Simulation summary

r2SCAN on r2SCAN+rVV10 geometries predicts that a surface O atom (bonded to Si, and to Hf of the adsorbate; 0.3 Å below the adsorbate-free surface's top heavy atom) beside the adsorbed product of the step O-H* + HfCl4 → O-HfCl3* + HCl on (0001) surface of α-quartz (SiO2) with 9.7 geminal silanol groups per nm² (adsorbate coverage of 0.70 per nm²) (remark: the product may have lower forms) has an O Bader charge (ground state) of -1.42 e and a Q_Bader of O (final state, incl. core-hole charge) of -0.82 e.
r2SCAN+rVV10 predicts that EtSH adsorbed on a free monolayer of WS2 (coverage 0.72 × 10¹⁴ cm⁻², molecular state) (remark: not checked against measurements) has an adsorption energy E_ads (negative = exothermic) of -0.33 eV.
DFT-HSE06 gives a Si dangling bond bonded to two C atoms and one N atom near the interface between nitrided SiO2 and 4H-SiC(11-20) (0.6 Å into the 4H-SiC from interface 2, total charge 0, reaction: Si• + NH3 → Si-NH2 + H) (remark: one path at one site in one model; the bonds that change differ from those named; an end point may not be fully relaxed; not checked against measurements) a forward energy barrier of 1.78 eV, a reverse barrier of 0.54 eV and a ΔE_rxn of 1.24 eV.
transition-state theory on optB88-vdW//r2SCAN+rVV10 (no better than guessing on published processes) gives the initial uptake of tricarbonyl(cycloheptatriene)molybdenum after the inhibitor ethanol (100 Pa; a layer with a one-molecule gap in each cell wherever it stays) on bare Mo(110) versus amorphous SiO2 with 4.1 OH per nm² (precursor at 10 Pa) (remark: r2SCAN+rVV10 missed its lab check on sticking probabilities; first steps on ideal surfaces, not a film's selectivity; one patch of a glass that a learned potential made; the limits are for a further step that takes 1 s or no time; the slab has a lower form; this approach missed its lab check on selectivity; uptake on Mo(110) is rough; uptake on SiO2 may be too low) a lower bound on log10(r_uptake on Mo(110) / r_uptake on SiO2) at 150 °C of -14.3, a lower bound on log10(r_uptake on Mo(110) / r_uptake on SiO2) at 250 °C of -10.3, a lower bound on log10(r_uptake on Mo(110) / r_uptake on SiO2) at 350 °C of -9.0, an upper limit of log10(R_Mo(110)/R_SiO2) for uptake at 150 °C of -10.6, an upper limit of log10(R_Mo(110)/R_SiO2) for uptake at 250 °C of -6.6 and an upper limit of log10(R_Mo(110)/R_SiO2) for uptake at 350 °C of -3.9.
r2SCAN on HSE06 geometries gives a ruthenium substitutional on hafnium in m-hafnia (charge -3, spin 1/2, about C1 symmetry, nucleus: Ru with 4 O at 2.02 to 2.13 Å and 1 Hf at 2.67 Å, part of the defect and with the most spin) (remark: this charge is never the stable one) an atomic spin population (Voronoi partitioning) of 0.933 electrons.
ωB97M-V//ωB97X-D3(BJ) gives the fragmentation pathway [SO2]⁺ → SO + [O]⁺ (gas phase) (remark: not checked against measurements) a ΔE_diss(0 K) of 6.94 eV.
DFT-r2SCAN gives an O atom (bonded to 2 In, 1 Ga and 1 Zn at 2.02 to 2.15 Å) in amorphous InGaZnO4 generated with a cooling rate of 270 K/ps (defect-free quenched configuration #3) (remark: such values missed their lab check; a learned potential made the glass) a ¹⁷O QCC (C_Q) of -2.95 MHz and a quadrupolar asymmetry of 0.72.
DLPNO-CCSD(T)/CBS//B3LYP-D4 plus ωB97M-V/SMD solvation with no outer waters and a literature proton hydration energy predicts that the aqueous-phase conversion of [Sn(OH)(H2O)3]⁺ to [Sn(OH)2(H2O)] with release of H2O and H⁺ (remark: the same calculation in ωB97M-V/SMD missed its lab check; the method's mean absolute error on like measurements is 4.4 log units) has a pKa value at 25 °C of 1.9.
r2SCAN+rVV10 predicts that a vacancy of Zr in free-standing monolayer ZrNCl (β) has an equilibrium charge state at midgap of 0.00 e.
ωB97M-V/SMD//B3LYP-D4 predicts that the reaction H2O + SiH2(OH)(SiH2SiH3) → SiH2(OH)2 + Si2H6 in aqueous solution (un-ionized molecules at 1 M in pure water, without explicit solvation) (remark: checked against only a few measurements) has a Gibbs free energy of reaction at 25 °C of -115.2 kJ mol⁻¹ and a ΔE_rxn (electronic) of -98.8 kJ mol⁻¹.
LAK on r2SCAN geometries gives an In atom (bonded to 6 O; 3.98 Å from the defect) at interstitial H (charge +1; as a hydroxyl; nearest metals Zn at 2.3 Å, Ga at 2.4 Å, Zn at 2.9 Å, Zn at 3.0 Å and In at 3.0 Å) in amorphous 2:1:1 indium-gallium-zinc oxide (remark: such values missed their lab check, which had only other elements; a learned potential made the glass; the structure isn't a minimum in HSE06) a C_Q (e²qQ/h) of ¹¹⁵In of -181 MHz.
HSE06 on r2SCAN+rVV10 geometries gives zinc blende AlN with Ge on 18.8% of the cation sites and compensating vacancies on 6.25% of the cation sites (stress-free, one quasi-random Al36Ge9N48 cell) (remark: not checked against measurements) a ΔE relative to wurtzite of 61.2 meV per formula unit.
HISS gives an oxygen divacancy in wurtzite zinc(II) oxide (P63mc) (spin state with total moment 1 μB for defect charge +3 and 0 μB for defect charge +2) (remark: one charge is never the lowest (negative U); the pair isn't bound at some charges; such barriers missed their lab check, and real ones can be far lower) a nonradiative electron capture barrier in the Marcus approximation, charge state +3 before capture of 0.30 eV, a classical h⁺ capture barrier (CCD curve crossing, q_initial = +2) of 0.01 eV and a Marcus-theory energy barrier to hole capture, initial charge +2 of 0.01 eV.
BEEF-vdW on rescaled rev-vdW-DF2 geometries gives one carbon atom incorporated on the molybdenum sublattice of Mo3Si at 0.6 Å below the silicon-terminated (110) face (C displaced from the lattice site after relaxation) (remark: the same calculation in rev-vdW-DF2 missed its lab check on pure metals) a formation energy of substitutional C at the Mo site with respect to CH4(g) − 2 H2(g) and Mo(s) of 4.08 eV and a segregation energy E_seg with respect to the same type of site at a depth of 4.1 Å (negative if this site is favoured) of -0.19 eV.
transition-state theory on rev-vdW-DF2//r2SCAN+rVV10 (no better than guessing on published processes) predicts that the initial uptake of HfCl4 after the inhibitor dichlorodimethylsilane (100 Pa; a full layer wherever it stays) on clean W(110) surface versus an a-SiO2 surface with 4.1 OH groups per nm² (precursor supplied at 10 Pa) (remark: this method missed its lab check on sticking probabilities; first steps on ideal surfaces, not a film's selectivity; one patch of a glass that a learned potential made; the limits are for a further step that takes 1 s or no time; the slab has a lower form; this approach missed its lab check on selectivity; uptake on W(110) is rough) has a lower bound on log10(r_uptake on W(110) / r_uptake on SiO2) at 150 °C of -10.7, a lower bound on log10(r_uptake on W(110) / r_uptake on SiO2) at 250 °C of -11.7, a lower bound on log10(r_uptake on W(110) / r_uptake on SiO2) at 350 °C of -12.0, an upper limit of log10(R_W(110)/R_SiO2) for uptake at 150 °C of 0.0, an upper limit of log10(R_W(110)/R_SiO2) for uptake at 250 °C of 0.3 and an upper limit of log10(R_W(110)/R_SiO2) for uptake at 350 °C of 0.4.
r2SCAN+rVV10 predicts that a slab model of the monoclinic Hf0.5Zr0.5O2 (011) surface (P21/c, free-standing, 8 cation layers) (alternating planes of hafnium and zirconium, uptake of 2 H2O per 38 Å² cell on each face) (remark: not checked against measurements; sensitive to the arrangement of H) has an interlayer separation Δz between cation planes 1 and 2 (plane 1 on the higher-vacuum-level side) of 1.550 Å, an interlayer separation Δz between cation planes 2 and 3 (plane 1 on the higher-vacuum-level side) of 2.127 Å, an interlayer separation Δz between cation planes 3 and 4 (plane 1 on the higher-vacuum-level side) of 1.560 Å, an interlayer separation Δz between cation planes 4 and 5 (plane 1 on the higher-vacuum-level side) of 2.140 Å, an interlayer separation Δz between cation planes 5 and 6 (plane 1 on the higher-vacuum-level side) of 1.561 Å and an interlayer separation Δz between cation planes 6 and 7 (plane 1 on the higher-vacuum-level side) of 2.123 Å.
CCSD(T)//ωB97X-D3(BJ) gives the gas-phase dissociative electron attachment e⁻ + TaMeCl3 → TaCl3⁻ + CH3 (remark: not checked against measurements; a ground state's spin is unsure) a thermochemical onset at 0 K of 1.45 eV.
r2SCAN+rVV10 gives layered hexagonal GaN alloyed with Er (4.17% of the cation sublattice), flat layers imposed (unstressed, disorder represented by a single Ga46Er2N48 quasirandom cell) (remark: not checked against measurements) a lattice parameter a of 3.331 Å and a unit-cell dimension along the c axis of 4.701 Å.
RPBE//rev-vdW-DF2 gives the reaction SiH2F* → SiHF* + H* on W(110) (remark: not checked against measurements) a reaction energy at infinite separation of the adsorbed species of -0.39 eV.
LAK on r2SCAN geometries predicts that 3C-SiC (space group F-43m) with 0.926% of the C atoms replaced by Al (4.5×10²⁰ cm⁻³) (regularly spaced neutral dopants, constrained to the pristine r2SCAN cell, no SO coupling) (remark: not checked against measurements; one dopant per cell can't show mixed charge states) has a number of free carriers each dopant contributes to the host bands of 0.00.
r2SCAN on r2SCAN+rVV10 geometries predicts that a vacant O site at the (100)-oriented 180° domain wall in tetragonal-phase BaTiO3 (a and b locked to those of SrTiO3, defect with q = +2 at (0.5, 0, 0.5) (non-polar parent cell, fractional), A_wall = 65 Å² per defect, flat-wall switching path) (remark: not checked against measurements) has an intrinsic domain-wall motion barrier (no defect) for the same wall area of 0.312 eV.
DFT-r2SCAN gives an H atom (of a hydroxyl; nearest O at 0.976 and 2.13 Å; its O has Ga at 1.90 Å (which has 3 O), Ga at 2.02 Å (5 O)) at an O vacancy holding two H (charge +2; as one H on metal and a hydroxyl; the missing O was bonded to 2 Ga and 2 Zn; nearest metals Ga at 1.8 Å, Zn at 2.6 Å, Zn at 2.9 Å, Ga at 3.0 Å and Zn at 3.1 Å) in amorphous Ga-Zn oxide (Ga:Zn = 1:1) (remark: such values missed their lab check, which had only other elements; a learned potential made the glass) a quadrupolar coupling C_Q(²H) of 0.265 MHz and a quadrupolar asymmetry of 0.11.
RPBE//rev-vdW-DF2 predicts that decomposition of adsorbed CH2CCH to adsorbed CH2C and adsorbed CH on N/Ti-terminated TiN(100) (remark: not checked against measurements) has a reaction energy at infinite separation of the adsorbed species of 1.89 eV.
DFT-HSE06 gives polar Pca2₁ ZrO2 with cation-site fractions of 6.25% Y and 6.25% Nb (unstressed, disorder represented by a single Zr28Y2Nb2O64 quasirandom cell) (remark: not checked against measurements) a direction-averaged optical permittivity of 4.71.